bare Cu(111), surface Cu atom (bonded to 9 Cu, and to Cl of the adsorbate; level with the adsorbate-free surface's top heavy atom; one of 3 alike) beside the adsorbed product of the step TaCl5 → TaCl4* + Cl*, coverage 1.14 per nm² by RPBE ΔSCF on r2SCAN+rVV10 geometries (remark: its lab check passed, but had no case like this; the product may have lower forms) → Cu 2p3/2 BE (vs. EF, one-point calibration to experiment) 932.61 eV, EB(Cu 2p3/2) − EB(substrate Cu 2p3/2) -0.20 eV